Computed values

With r2SCAN meta-GGA, we obtain for a Ga atom (bonded to 4 O; 3.36 Å from the defect) at interstitial H (charge -1; as H on metal; nearest metals Ga at 1.6 Å, Ga at 2.2 Å, Ga at 3.0 Å, Zn at 3.1 Å and Zn at 3.3 Å) in a-GaZnO (Ga:Zn = 1:1) (remark: such values missed their lab check; a learned potential made the glass; usually not the lowest form at this charge) a nuclear quadrupole coupling constant C_Q of ⁷¹Ga of 13.0 MHz and an EFG tensor asymmetry of 0.48.

With LAK on r2SCAN geometries, we obtain for a Ga atom (bonded to 4 O at 1.80 to 1.89 Å) in InGaZnO<sub>4</sub> in the amorphous phase (pristine structure from quench run 6) (remark: such values missed their lab check; a learned potential made the glass) a nuclear quadrupole coupling constant C_Q of ⁷¹Ga of -18.4 MHz.